1. formation of the H⁺ fragment ion from gaseous CoHF⁺ by neutral loss of CoF: ωB97M-V//ωB97X-D3(BJ) (remark: not checked against measurements; spin-contaminated; a ground state's spin is unsure) ΔE of dissociation at 0 K 5.82 eV
2. cubic SrTiO3 in Pm-3m, interstitial W: DD-RSH-CAM d<sub>NN</sub>(W–O) at q = +6 1.76 Å, d<sub>NN</sub>(W–O) at q = +5 1.86 Å, d<sub>NN</sub>(W–O) at q = +4 1.90 Å, d<sub>NN</sub>(W–O) at q = +3 1.86 Å, d<sub>NN</sub>(W–O) at q = +1 2.07 Å, d<sub>NN</sub>(W–O) at q = 0 2.08 Å
3. amorphous In-Ga-Zn oxide (In:Ga:Zn = 3:1:1), O atom (bonded to 1 In and 2 Ga; 3.27 Å from the defect) at an O vacancy holding one H (charge -1; as H on metal; the missing O was bonded to 3 In and 1 Ga; nearest metals Ga at 1.4 Å, In at 2.0 Å, In at 2.5 Å, In at 3.6 Å and Ga at 3.9 Å): LAK on r2SCAN geometries (remark: such values missed their lab check; a learned potential made the glass; metals trap two of the electrons, and in HSE06 such forms are almost never as stable as charge +1) NQCC C_Q for ¹⁷O 5.71 MHz
4. hydroxylated monoclinic ZrO2(-111), with 4.5 bridging OH per nm², Hf atom (in Cl3Hf; bonded to 3 Cl, and to 3 O of the surface) of the adsorbed product of the step O-H* + HfCl4 → O-HfCl3* + HCl, coverage 0.75 per nm²: HSE06 ΔSCF on r2SCAN+rVV10 geometries (remark: its lab check passed, but had no case like this; its calibration, in a metal, may not carry over; the product may have lower forms; less sure for a transition metal in a compound) Hf 4f7/2 BE (vs. E<sub>vac</sub> of the adsorbate-free surface, one-point calibration to experiment) 21.38 eV
5. amorphous InGaZnO<sub>4</sub>, In atom (bonded to 5 O; 3.93 Å from the defect) at an O vacancy holding one H (charge -1; as H on metal; the missing O was bonded to 1 In and 2 Ga; nearest metals Ga at 1.5 Å, Zn at 1.6 Å, Zn at 2.3 Å, Ga at 2.5 Å and Ga at 3.0 Å): LAK on r2SCAN geometries (remark: such values missed their lab check, which had only other elements; a learned potential made the glass; metals trap two of the electrons, and in HSE06 such forms are almost never as stable as charge +1) C_Q (e²qQ/h) of ¹¹⁵In 209 MHz
6. bare RuAl (110) substrate, N atom (in C2CoNO3; bonded to O and Co, and to Ru of the surface) of reacted Co(CO)3(NO) (split into C2CoNO3 (on Al and Ru) and CO (on Ru)), coverage = 1.00/nm2: r2SCAN+rVV10 (remark: other products may be lower) internuclear distance of the nitrogen-oxygen bond 1.19 Å, internuclear distance of the nitrogen-cobalt bond 1.80 Å, N–Ru(surf) bond length 1.91 Å, height h above the top non-H atom of the adsorbate-free slab 2.1 Å
7. gas-phase reaction B(OEt)3 → B(OH)(OEt)2 + C2H4: ωB97M(2)//PBE0-D3(BJ) (remark: not checked against measurements) reaction enthalpy ΔH<sub>r</sub> at T = 298 K 59.8 kJ mol⁻¹
8. gas-phase dissociation ZnF(acac)⁺ → Zn(acac)⁺ + F, acac: acetylacetonato: ωB97M-V//ωB97X-D3(BJ) (remark: not checked against measurements) ΔE of dissociation at 0 K 3.29 eV
9. gaseous Mo(OiPr)6: PBE0-D3(BJ) shortest Mo-O bond in the coordination sphere of the central atom 1.868 Å, r<sub>max</sub>(Mo–O), central atom to ligand 1.913 Å, intrinsic atomic orbital charge on the central Mo 1.90 e, Q<sub>Bader</sub> of the central Mo 2.94 e
10. the reaction Ru(acac)2(CO)2* + O* → Ru(acac)2(CO)* + CO2* on Ru(0001), acac: acetylacetonate: RPBE//rev-vdW-DF2 (remark: this method puts whole depositions too far uphill) reaction energy with each species adsorbed separately 0.77 eV
11. low quartz (SiO<sub>2</sub>), Cu on the Si site (CuSi): DD-RSH-CAM (remark: this method missed its lab check on levels) ZPL energy for hole capture by the -2 charge state 6.02 eV, Franck–Condon shift for hole capture at charge -2 1.32 eV, mean phonon energy ħω for hole capture at q = -2 99 meV, Huang–Rhys factor (lower bound) for hole capture in the -2 charge state 13.4, classical barrier ΔE<sub>b</sub> for non-radiative hole capture in the -2 charge state 4.17 eV, PL peak position for radiative hole capture by the -2 charge state 4.70 eV
12. gas-phase dissociative electron attachment e⁻ + SnH2(NHMe2) → SnH(NHMe2)⁻ (as loosely held pieces) + H: PBE0-D3(BJ)//ωB97X-D3(BJ) (remark: not checked against measurements) thermochemical threshold at 0 K 2.04 eV